Task: estimate the a learned potential, on a structure that the potential relaxed and DFT didn't result for Cu2TeS3 (Pm).
Answer: MLIP-relaxed volume (no DFT relaxation) 18.48 Å3/atom, energy of formation ΔEf from a machine-learned interatomic potential at the geometry optimized with that potential rather than DFT -0.118 eV per atom and MLIP energy above competing phases (MLIP-relaxed structure, no DFT relaxation) 52 meV per atom